Calculated properties

## C (Fd-3m, No. 227), primary knock-on carbon atom, bonded to 4 C, 184-atom cell at 0 K, kicked about 3° off [111], 3° from pointing at a bonded neighbour, on a line that passes 0.1 Å from the C atom 1.5 Å ahead, one trajectory after a recoil of 35.7 eV
PBEsol on r2SCAN geometries results
remark: not checked against measurements
max. PE over trajectory frames (perfect lattice taken as zero): 27.10 eV

## on Ru(10-11), the step BH2OC(CH3)(CHC(CH3)(O))(a) → acac(a) + BH2(a), acac: acetylacetonate
optB88-vdW//rev-vdW-DF2 results
remark: the same calculation in rev-vdW-DF2 missed its lab check
energy barrier for the surface reaction from the adsorbed initial state: 0.81 eV
transition-state energy referenced to the vapour-phase reactant: -1.94 eV

## β-Ga2O3 (C2/m, No. 12), O vacancy, threefold (two tetrahedral Ga neighbors) O site, neutral, 1e20 defects/cm³, 300 K, relaxation-time approximation
PBEsol (partly with r2SCAN force constants) + T-matrix and Boltzmann transport results
remark: the same calculation in r2SCAN missed its lab check; a lower structure may have been missed; this charge state may not be the stable one
frequency below which phonons carry 50% of the heat: 2.1 THz
phonon MFP at 50% thermal conductivity accumulation: 75 nm

## a-Si:H with 10 at.% H (H12Si108 model), one H2 molecule, at one cell's bottleneck, in a ring of 15 Si atoms, centred 1.4 Å from the nearest atom of the undisturbed glass, closest contact H to H 1.62 Å
r2SCAN on r2SCAN+rVV10 geometries results
remark: not checked against measurements; a learned potential made the glass; for the intact gas, which may also react with the glass
bottleneck energy of the easiest permeation path through the glass, relative to the permeant in vacuum: 0.95 eV
activation energy for diffusion, from the most stable site to the top of the easiest path through the glass: 0.86 eV

## a-InGaZnO4 at a low density of 5.24 g/cm³, O atom (bonded to 3 In and 1 Ga; 3.14 Å from the defect) at an O vacancy (charge 0; the missing O was bonded to 2 Ga and 1 Zn; nearest metals Ga at 1.4 Å, Ga at 1.6 Å, Zn at 2.2 Å, Ga at 3.3 Å and In at 3.3 Å)
r2SCAN results
remark: not checked against measurements; a learned potential made the glass; with the core hole its sign may differ
initial-state oxygen 1s core-electron binding energy minus its mean value in the film without defects: -0.12 eV
O 1s binding energy shift without final-state effects, relative to the same atom in the absence of the defect: -0.12 eV

## amorphous SiO2 network, one Cl2 molecule
transition-state theory on rev-vdW-DF2 on r2SCAN+rVV10 geometries results
remark: not checked against measurements; a learned potential made the glass; may hold only below about 10^2 Pa; uncertain by an order of magnitude or more; a real film may be far more permeable
log10 permeability in mol/(m s Pa) at 25 °C (dilute-gas limit, median of 5 cells): -40.4

## bare RuAl(110) surface, N atom (in H4NSi3; bonded to 3 Si) of reacted trisilylamine (split into H4NSi3 (on Al and Ru) and 5 × H (on Ru)), coverage 1.00 per nm²
r2SCAN+rVV10 results
remark: other products may be lower
bond distance R(N–Si): 1.77 Å
height z (z = 0 at the top heavy atom of the adsorbate-free surface): 2.4 Å

## amorphous Si3N4 with 4.3 NH2 and 4.3 NH per nm², etch step (*N)3SiF + H2O(g) → (*N)2SiF(OH) + *NH (H2O breaking the Si-N back bond), at a site where one Si atom starts bonded to F at 1.59, N at 1.73, N at 1.76, N at 1.78 Å, 1.16 nm² cell
RPBE//r2SCAN+rVV10 results
remark: not checked against measurements; one patch of a glass that a learned potential made; one site of one small amorphous model; the surface is metastable, as it has a lower form
reactant adsorption energy before reaction (negative means binding): -0.21 eV

## EtI adsorbed on amorphous Al2O3 with 7.2 OH per nm², coverage 0.90 per nm², intact
HSE06-D3//r2SCAN+rVV10 results
remark: not checked against measurements; one small patch, and a learned potential made the glass; the surface is metastable, as it has a lower form
adsorption energy, negative when adsorption is favourable: -0.77 eV

## baddeleyite-type HfO2, N interstitial defect paired with a H interstitial defect, net spin 1 μB at charge +1 and 0 μB at charge 0, in a metastable form at charge 0
HISS + one-dimensional multiphonon theory with HSE06 coupling results
remark: one charge is never the lowest (negative U); the host also self-traps holes; near or past the s-wave limit, so it only shows fast capture; depends on where the coupling is taken; such values missed their lab check badly, and real capture can be far faster
direct multiphonon hole capture cross-section at 300 K, charge state 0: 4e-17 cm²

## gas-phase reaction InMe2(NiPr2) → InMe2(NHiPr) + propene
ωB97M-V//PBE0-D3(BJ) results
remark: not checked against measurements
298 K reaction enthalpy: 66.0 kJ mol⁻¹
ΔG_rxn at 298 K and 1 bar: 8 kJ mol⁻¹
ΔG_rxn at 500 K and 1 bar: -32 kJ mol⁻¹
ΔG_rxn at 700 K and 1 bar: -71 kJ mol⁻¹

## zinc-blende GaAs (F-43m), interstitial H, charge 0, spin 1/2, about C3v symmetry, nucleus: As with 4 Ga at 2.43 to 2.46 Å, 3.63 Å from the atom with the most spin, mean of 3 alike
DD-PBE0 on HSE06 geometries results
remark: this charge is never the stable one; the isotropic part lacks core polarization
⁷⁵As isotropic hfcc: 58.2 MHz
⁷⁵As anisotropic hyperfine constant b (A∥ = a + 2b): -0.94 MHz

## hydroxylated monoclinic ZrO2(-111), with 4.5 bridging OH per nm², surface Zr atom (bonded to 7 O, and to N of the adsorbate; 1.1 Å below the adsorbate-free surface's top heavy atom) beside the adsorbed product of the step O-H* + O-Hf(C5H5)(NMe2)2* → (O)2Hf(C5H5)(NMe2)* + HNMe2 (earlier: HfCp(NMe2)3 binds at O-H and loses NMe2 as HNMe2), coverage 0.75 per nm²
PBEsol ΔSCF on r2SCAN+rVV10 geometries results
remark: its lab check passed, but had no case like this; its calibration, in a metal, may not carry over; the product may have lower forms; less sure for a transition metal in a compound
E_B(Zr 3d5/2) (adsorbate-free surface E_vac = 0, calibrated to one experimental line): 186.01 eV

## diamond cubic Si (Fd-3m), Al on Si's site next to Sn on Si's site, in its lowest form at each charge
HSE06 results
V_rel (q = 0): 16.7 Å3
slope of the defect formation energy versus biaxial strain in the (001) plane (tensile positive) for charge state 0: -128 meV/%
rate of change of the formation energy with uniaxial-stress tensile strain along [110], q = 0, lowest value over orientations: -89 meV/%
maximum ∂E_form/∂ε over orientations, uniaxial tension along [110] with lateral relaxation, charge state 0: -31 meV/%

## crystalline InGaZnO4 (R3m) at a substitutional W doping level of 3.1×10²¹/cm³ (Ga-site fraction 25%), crystal with Ga and Zn in separate layers, periodic array of neutral dopants, at the undoped r2SCAN lattice, site symmetry m, no spin-orbit coupling
TASK on r2SCAN geometries results
remark: the same calculation in HSE06 missed its lab check; another form is close in energy, and other methods may prefer it; dopant states pin the Fermi level, so the carrier count is an estimate
Fermi level with the valence band maximum set to zero: 3.365 eV
energy upshift ΔE of the fundamental absorption edge: 0.669 eV

## bare Mo(110), H2 adsorbed on a full inhibitor layer of hexanethiol (bound by HexSH → C6H13* + S* + ½ H2; 2.6 per nm²), 1.54 nm² cell, gas at 10 Pa
transition-state theory on rev-vdW-DF2//r2SCAN+rVV10 results
remark: r2SCAN+rVV10 missed its lab check on layers' densities and losses
log10 of the equilibrium site occupancy (fraction of sites) by the intact molecule at 250 °C, neglecting reactions: -7.1

## gaseous CrBr3, name: chromium tribromide
ωB97X-D3(BJ) results
distance between the central Cr atom and a coordinating Br atom: 2.262 Å
Br-Cr-Br bond angle: 118 °

## otherwise H-covered Ge(001)-2×1, strained by −3.0% in its plane, reaction Cl* + H* → HCl(g) (recombinative desorption) at the two atoms of one dimer (Ge-Cl and Ge-H), 2.41 nm² cell
RPBE//r2SCAN+rVV10 results
remark: not checked against measurements
reaction energy ΔE_r to the isolated products: 1.37 eV
reaction energy with products still adsorbed: 1.41 eV
desorption energy of the gaseous product: -0.03 eV

## anion dissociation (HfOF⁻ → HfF⁻ + O, gas phase)
ωB97M-V//ωB97X-D3(BJ) results
remark: not checked against measurements
dissociation energy (T = 0 K): 8.97 eV

## SiHF3 adsorbed on Ru/Si-terminated CsCl-type RuSi(110)
optB88-vdW//rev-vdW-DF2 results
remark: the same calculation in rev-vdW-DF2 missed its lab check on binding energies; a pose with a barely broken bond is lower; some starts fell apart, so it may be short-lived
harmonic Gibbs free energy of adsorption at 10 Pa and 200 °C: 0.83 eV
harmonic Gibbs free energy of adsorption at 10 Pa and 300 °C: 1.04 eV
harmonic Gibbs free energy of adsorption at 10 Pa and 400 °C: 1.25 eV

## bare W(110), surface W atom (bonded to 10 W, and to F of the adsorbate; 0.1 Å above the adsorbate-free surface's top heavy atom; one of 3 alike) beside intact adsorbed SiF4, coverage 0.88 per nm²
RPBE ΔSCF on r2SCAN+rVV10 geometries results
remark: its lab check passed, but had no case like this; partly dissociated, with a bond stretched by over 18%; at best metastable, as a reacted form is lower
Fermi-referenced W 4f7/2 XPS binding energy calibrated to a single measured peak: 31.51 eV
E_B(W 4f7/2) − E_B(substrate W 4f7/2): 0.12 eV

## non-crystalline In–Ga–Zn oxide with [In]:[Ga]:[Zn] = 10:1:1, In atom (bonded to 6 O at 2.15 to 2.26 Å), defect-free, quenched sample 1
LAK on r2SCAN geometries results
remark: such values missed their lab check, which had only other elements; a learned potential made the glass; the sign means little, as η is near 1
¹¹⁵In quadrupole coupling C_Q (eQV_zz/h): 112 MHz

## the gas-phase dissociative ionization e⁻ + Zr(OMe) → Zr⁺ + OCH3 + 2 e⁻
CCSD(T)//ωB97X-D3(BJ) results
remark: not checked against measurements; an atom's spin-orbit lowering may be too small
0 K thermochemical threshold energy: 11.57 eV

## reactant complex of the gas-phase ligand exchange Ni(acac)2 + AlCl3 → Ni(acac)Cl + Al(acac)Cl2, triplet; acac: acetylacetonate
r2SCAN-D4//ωB97X-D3(BJ) results
remark: not checked against measurements; a ground state's spin is unsure
ΔH(298 K) relative to separated reactants: -169.2 kJ mol⁻¹